Relaxed structures from a DFT study of an As dangling bond (backed by one Al, one Ga and one In) near the interface of Al2O3 on As-terminated In0.5Ga0.5As(001)

They can include metastable forms and reference structures, such as a clean host or a free molecule. Learned potentials proposed many of the starting structures, and made any amorphous part.

A reaction's end (Al58As56Ga24H5In24O81, charge -1), relaxed in HSE06:
248
Lattice="11.849 0 0 0 11.7451 0 -0.5169 -0.4714 31.2563" pbc="T T T"
As 7.936 2.146 0.209
As 4.068 4.618 0.191
As 7.784 7.19 0.197
As 9.841 10.134 0.208
As 1.118 0.875 0.266
As 10.679 4.827 0.41
H 5.165 5.653 0.385
As 0.629 6.563 0.534
As 3.512 9.332 0.64
In 5.849 8.665 1.525
In 0.014 2.801 1.596
In 5.723 2.848 1.65
Ga 2.702 11.437 1.638
In 11.456 8.769 1.756
Ga 8.801 11.686 1.764
Ga 2.603 5.737 1.875
Ga 8.946 5.774 1.884
As 4.126 1.278 3.056
As 7.327 10.166 3.132
As 10.141 1.458 3.167
As 7.343 4.311 3.158
As 4.2 7.186 3.16
As 1.35 10.076 3.242
As 1.438 4.156 3.332
As 10.084 7.284 3.415
Ga 8.693 2.818 4.633
Ga 2.793 8.633 4.633
In 5.721 11.613 4.598
In 11.628 11.606 4.646
Ga 2.859 2.719 4.686
In 5.71 5.707 4.681
In 11.69 5.705 4.726
Ga 8.64 8.734 4.728
As 1.425 1.288 6.135
As 7.33 1.321 6.099
As 4.139 10.143 6.109
As 4.179 4.202 6.177
As 10.037 4.267 6.16
As 1.446 7.188 6.157
As 7.281 7.219 6.156
As 10.05 10.167 6.172
In 5.774 2.756 7.639
In 11.673 2.784 7.578
Ga 2.784 5.696 7.593
Ga 8.673 5.76 7.605
In 5.709 8.692 7.623
In 11.666 8.662 7.6
Ga 2.78 11.577 7.608
Ga 8.687 11.628 7.6
As 4.153 1.296 9.102
As 10.071 1.328 9.061
As 1.401 4.259 9.07
As 7.327 4.284 9.097
As 4.129 7.172 9.065
As 10.05 7.21 9.089
As 1.411 10.122 9.093
As 7.328 10.162 9.083
In 11.658 -0.137 10.538
Ga 2.778 2.796 10.525
Ga 8.722 2.81 10.513
In 11.622 5.699 10.537
Ga 2.765 8.613 10.536
In 5.759 -0.144 10.596
In 5.697 5.727 10.566
Ga 8.689 8.701 10.556
As 1.379 1.376 11.993
As 7.362 1.398 12.02
As 10.075 4.203 12.046
As 1.357 7.161 12.005
As 7.294 7.217 12.008
As 4.181 10.045 11.99
As 10.079 10.163 12.042
As 4.124 4.235 12.058
Ga 2.791 -0.161 13.3
Ga 8.649 5.7 13.4
Ga 8.758 -0.026 13.48
Ga 2.668 5.665 13.482
In -0.194 8.648 13.502
In -0.174 2.785 13.597
In 5.789 2.832 13.551
In 5.744 8.634 13.591
As 4.135 1.244 14.795
As 1.421 10.241 14.814
As 4.005 7.113 14.936
As 9.964 7.134 14.868
As 7.399 10.266 14.89
As 10.123 1.338 15.147
As 1.373 4.245 15.143
As 7.307 4.41 15.058
Ga 8.775 8.775 16.304
Ga 2.844 8.857 16.275
In 5.62 -0.205 16.37
Ga 2.77 2.523 16.412
Ga 8.692 2.925 16.472
In 11.513 5.784 16.482
In -0.089 -0.235 16.6
In 5.508 5.715 16.573
As 0.732 7.979 17.489
As 6.568 7.97 17.508
H 8.423 0.32 17.741
As 2.119 0.567 17.782
As 7.313 1.355 17.772
As 4.559 3.509 17.755
As 10.635 9.47 17.905
As 4.671 9.596 17.86
As 9.981 4.505 18.246
H 1.052 7.685 18.941
Al 3.002 3.945 19.442
O 9.597 -0.242 19.749
O 1.401 4.659 19.75
O 6.871 5.9 19.827
Al -0.173 3.744 19.867
Al 6.907 7.844 19.906
O -0.014 1.957 19.965
Al 8.624 5.71 19.978
Al 1.558 1.047 20.078
Al 7.461 1.738 20.203
O 6.936 9.615 20.192
O 4.52 0.346 20.319
O 8.767 7.483 20.399
Al 10.396 1.045 20.512
O 9.129 2.332 20.526
Al 8.329 10.668 20.523
O 2.741 2.487 20.636
O 3.814 5.164 20.555
Al 5.626 10.82 20.635
O 6.089 2.783 20.711
Al 4.49 1.957 20.764
Al 5.466 5.748 20.875
O 7.123 0.161 20.955
Al 2.123 5.839 21.039
O 5.441 7.514 21.083
O 1.114 -0.13 21.276
O 2.625 7.52 21.397
O 11.138 3.872 21.587
O 8.732 4.955 21.603
O 0.386 6.383 21.597
Al 9.828 8.24 21.666
O -0.322 8.88 21.844
O 9.124 9.867 21.883
Al 9.332 3.322 22.019
Al 4.13 8.318 22.009
O 4.732 10.032 22.02
O 10.494 0.734 22.285
O 6.233 5.121 22.397
Al 1.075 7.85 22.382
Al 0.627 10.396 22.37
O 4.401 2.657 22.491
Al 6.172 3.32 22.461
O 1.987 4.766 22.495
O 7.79 2.543 22.643
Al 0.187 4.983 22.632
Al 2.709 3.205 22.752
Al 7.914 5.885 22.925
O 9.257 7.162 22.988
O 1.916 9.394 23.024
Al 9.713 10.821 23.248
Al 11.411 1.838 23.332
O 1.23 2.435 23.291
Al 4.785 10.971 23.589
O 5.879 0.747 23.732
O 10.103 2.997 23.668
O 4.088 7.714 23.706
O 11.393 10.711 23.828
O 8.453 0.006 24.024
Al 7.462 1.47 24.014
O 3.531 0.504 24.113
O 1.225 7.294 24.076
O 7.071 7.033 24.234
O 6.108 3.146 24.303
O 11.434 5.169 24.313
Al 4.626 1.933 24.432
O 8.308 4.843 24.383
O 6.119 10.016 24.387
O 9.027 9.427 24.524
O 3.212 3.292 24.604
Al 8.789 7.703 24.632
Al 2.564 8.562 24.563
Al 5.369 7.164 24.775
O 3.75 9.958 24.846
Al 9.955 4.277 24.904
O -0.01 1.374 24.988
Al 7.698 10.438 24.99
Al 6.665 4.625 25.101
Al 1.522 2.378 25.203
O 5.09 5.461 25.247
Al 0.798 6.096 25.319
Al -0.133 -0.297 25.407
Al 3.016 -0.307 25.672
O 7.881 1.651 25.801
Al 3.575 4.606 25.805
O 2.454 5.892 25.931
O 9.568 6.972 25.959
Al 5.306 9.826 26.004
O 1.35 10.732 25.95
O 4.925 1.972 26.245
O 0.969 3.67 26.223
O 2.459 1.294 26.267
O 5.29 8.067 26.295
O 2.21 8.422 26.316
O 9.849 3.429 26.444
O 10.328 0.044 26.486
Al 9.495 1.647 26.626
O 7.094 10.196 26.617
Al 6.537 2.325 26.749
O 6.804 4.083 26.741
O 0.278 6.713 26.893
O 4.414 11.107 26.866
Al 10.565 7.538 27.269
O 11.135 9.24 27.278
O 3.482 3.846 27.437
Al 1.126 9.54 27.355
Al 3.488 2.029 27.532
Al 2.117 6.963 27.483
Al 1.096 3.651 27.962
Al 5.181 7.588 28.027
Al 10.614 10.813 28.004
O 3.81 6.501 28.245
Al 9.681 3.688 28.311
Al 6.741 4.838 28.341
Al 7.684 9.972 28.297
O 9.357 1.924 28.382
O 6.875 1.987 28.397
O 6.575 6.569 28.361
O 8.413 8.42 28.379
O 0.453 11.118 28.4
O 1.845 2.119 28.583
Al 4.745 11.214 28.635
O 11.345 4.074 28.678
O 8.451 4.892 28.738
O 1.657 5.282 28.695
O 1.773 8.434 28.66
O 9.014 11.123 28.659
O 10.335 6.717 28.847
O 4.696 9.13 28.753
O 4.445 1.329 28.889
Al 3.599 4.864 28.977
O 6.526 11.14 29.017
Al 8.438 6.827 29.118
Al 7.953 0.779 29.213
O 5.396 4.081 29.182
O 2.976 11.016 29.16
Al 1.573 0.457 29.339
Al -0.109 5.685 29.402
Al 3.066 9.258 29.581
Al 5.673 2.35 29.694
H 6.372 5.57 31.023
H 10.464 10.631 31.121

A reaction's end (Al58As56Ga24H5In24O81, charge -1), relaxed in HSE06:
248
Lattice="11.849 0 0 0 11.7451 0 -0.5169 -0.4714 31.2563" pbc="T T T"
As 0.906 0.676 0.241
As 7.954 2.037 0.262
As 8.204 7.777 0.302
As 10.707 4.859 0.425
As 0.726 6.512 0.497
As 3.518 9.385 0.653
As 9.657 9.735 0.662
In 0.027 2.758 1.546
In 5.851 8.714 1.535
In 5.63 3.123 1.557
Ga 2.713 11.523 1.606
Ga 2.762 5.619 1.741
Ga 8.54 0.032 1.752
Ga 9.084 5.966 1.92
In 11.76 8.632 1.865
As 4.182 1.362 2.991
As 10.134 1.397 3.102
As 7.421 4.402 3.079
As 4.244 7.149 3.101
As 7.286 10.177 3.205
As 1.476 4.145 3.264
As 1.456 10.148 3.289
As 10.224 7.333 3.539
In 5.686 -0.063 4.612
Ga 2.879 2.728 4.644
Ga 8.719 2.829 4.553
Ga 2.864 8.612 4.615
In 11.631 11.622 4.647
In 5.767 5.714 4.651
In -0.07 5.639 4.759
Ga 8.685 8.769 4.766
As 1.452 1.301 6.115
As 7.35 1.365 6.072
As 4.208 4.215 6.141
As 10.059 4.239 6.139
As 7.315 7.228 6.149
As 4.166 10.146 6.109
As 1.501 7.19 6.152
As 10.083 10.197 6.201
Ga 8.7 -0.076 7.593
In 5.791 2.781 7.625
In 11.703 2.782 7.575
Ga 2.836 5.704 7.585
Ga 8.708 5.756 7.585
In 5.749 8.708 7.622
In 11.706 8.659 7.592
Ga 2.793 11.581 7.596
As 4.174 1.306 9.083
As 10.093 1.343 9.064
As 1.433 4.271 9.054
As 7.351 4.296 9.087
As 4.167 7.185 9.062
As 10.079 7.211 9.072
As 1.433 10.13 9.09
As 7.357 10.186 9.077
In -0.173 -0.133 10.536
Ga 2.8 2.803 10.513
Ga 8.742 2.825 10.511
In 11.65 5.704 10.527
Ga 2.792 8.621 10.53
Ga 8.718 8.711 10.541
In 5.776 -0.129 10.587
In 5.726 5.738 10.566
As 1.398 1.387 11.984
As 7.379 1.409 12.014
As 4.145 4.243 12.049
As 10.097 4.217 12.04
As 1.379 7.169 11.996
As 7.321 7.231 12
As 4.202 10.058 11.982
As 10.099 10.168 12.038
Ga 2.808 -0.152 13.293
Ga 8.67 5.712 13.397
Ga 8.773 -0.019 13.474
In 5.805 2.84 13.548
Ga 2.687 5.672 13.475
In -0.174 8.651 13.496
In -0.158 2.793 13.592
In 5.765 8.645 13.583
As 4.148 1.252 14.79
As 1.437 10.249 14.805
As 4.022 7.126 14.924
As 9.983 7.142 14.869
As 7.415 10.274 14.889
As 10.134 1.348 15.141
As 1.387 4.253 15.137
As 7.321 4.422 15.052
Ga 8.79 8.783 16.305
Ga 2.858 8.866 16.267
In 5.631 -0.197 16.365
Ga 2.783 2.531 16.408
Ga 8.701 2.936 16.471
In 11.527 5.788 16.485
In -0.078 -0.229 16.59
In 5.516 5.725 16.564
As 0.748 7.986 17.485
As 6.581 7.975 17.509
H 8.425 0.334 17.743
As 4.564 3.527 17.748
As 2.124 0.572 17.776
As 7.314 1.368 17.769
As 10.651 9.478 17.903
As 4.684 9.602 17.855
As 9.986 4.511 18.249
H 1.072 7.698 18.937
Al 3.002 3.938 19.442
O 9.588 -0.243 19.749
O 1.4 4.652 19.755
O 6.869 5.896 19.831
Al -0.174 3.738 19.87
Al 6.904 7.838 19.91
O -0.021 1.951 19.963
Al 8.624 5.709 19.985
Al 1.553 1.04 20.075
Al 7.445 1.736 20.204
O 6.93 9.608 20.2
O 4.505 0.333 20.334
O 8.765 7.483 20.402
Al 10.385 1.047 20.511
O 9.113 2.33 20.529
Al 8.319 10.667 20.522
O 2.739 2.474 20.613
O 3.81 5.156 20.56
Al 5.616 10.809 20.64
O 6.067 2.772 20.721
Al 4.471 1.941 20.787
Al 5.462 5.741 20.876
O 7.111 0.157 20.953
Al 2.122 5.831 21.044
O 5.438 7.506 21.088
O 1.107 -0.136 21.276
O 2.625 7.511 21.409
O 11.132 3.861 21.591
O 8.726 4.953 21.612
O 0.382 6.378 21.594
Al 9.818 8.243 21.674
O -0.329 8.874 21.852
O 9.118 9.874 21.884
Al 9.318 3.316 22.024
Al 4.131 8.305 22.024
O 4.724 10.021 22.029
O 10.484 0.74 22.286
O 6.221 5.113 22.4
Al 1.07 7.843 22.388
Al 0.621 10.391 22.375
O 4.382 2.651 22.506
Al 6.155 3.314 22.469
O 1.977 4.76 22.503
Al 0.175 4.982 22.629
O 7.775 2.541 22.652
Al 2.705 3.214 22.802
Al 7.898 5.881 22.932
O 9.239 7.164 22.991
O 1.905 9.387 23.036
Al 9.703 10.841 23.243
Al 11.4 1.839 23.34
O 1.224 2.43 23.315
Al 4.773 10.963 23.596
O 10.088 2.994 23.674
O 4.085 7.7 23.724
O 5.869 0.739 23.762
O 11.381 10.719 23.827
O 8.446 0.027 24.03
Al 7.441 1.487 24.04
O 3.524 0.497 24.124
O 1.228 7.275 24.077
O 7.054 7.032 24.233
O 6.099 3.137 24.313
O 11.422 5.166 24.309
O 8.294 4.838 24.389
O 6.107 10.001 24.384
Al 4.616 1.925 24.466
O 9.011 9.437 24.518
O 3.21 3.294 24.63
Al 8.762 7.714 24.627
Al 2.555 8.547 24.574
Al 5.36 7.151 24.8
Al 9.944 4.28 24.903
O 3.741 9.946 24.853
O -0.038 1.377 25.005
Al 7.682 10.452 24.974
Al 6.662 4.605 25.122
Al 1.498 2.378 25.223
O 5.092 5.447 25.287
Al 0.807 6.069 25.317
Al -0.15 -0.301 25.412
Al 3 -0.317 25.677
O 7.85 1.647 25.838
Al 3.571 4.594 25.853
O 2.46 5.891 25.94
O 1.335 10.722 25.944
O 9.521 6.976 25.961
Al 5.295 9.819 26.004
O 0.956 3.687 26.226
O 2.447 1.289 26.264
O 4.91 1.996 26.281
O 5.308 8.061 26.323
O 2.207 8.412 26.329
O 9.838 3.432 26.443
O 10.298 0.038 26.486
Al 9.483 1.652 26.623
O 7.084 10.227 26.603
Al 6.521 2.322 26.817
O 6.82 4.08 26.765
O 0.259 6.713 26.862
O 4.401 11.099 26.867
Al 10.562 7.534 27.233
O 11.114 9.237 27.253
Al 1.112 9.527 27.351
O 3.411 3.839 27.489
Al 2.108 6.938 27.506
Al 3.44 2.019 27.56
Al 1.117 3.673 27.973
Al 10.593 10.803 27.991
Al 5.179 7.586 28.063
Al 9.682 3.696 28.306
O 3.818 6.489 28.267
Al 7.662 10.007 28.272
O 9.337 1.931 28.378
Al 6.749 4.836 28.363
O 8.385 8.461 28.392
O 0.429 11.096 28.381
O 6.852 2.018 28.481
O 6.578 6.572 28.455
O 1.783 2.08 28.571
Al 4.72 11.203 28.638
O 11.342 4.082 28.677
O 1.612 5.351 28.668
O 1.749 8.426 28.668
O 9.016 11.114 28.709
O 8.458 4.903 28.764
O 10.327 6.747 28.826
O 4.677 9.137 28.767
O 4.418 1.306 28.887
O 6.511 11.153 29.013
Al 3.629 4.863 29.065
Al 8.434 6.859 29.118
Al 7.96 0.798 29.238
O 5.389 4.082 29.166
O 2.942 11.013 29.161
Al 1.514 0.436 29.354
Al -0.121 5.71 29.367
Al 3.039 9.257 29.584
Al 5.579 2.355 29.74
H 9.553 9.47 30.487
As 3.176 3.698 31.245
H 7.176 4.448 31.191
H 6.522 4.815 31.181
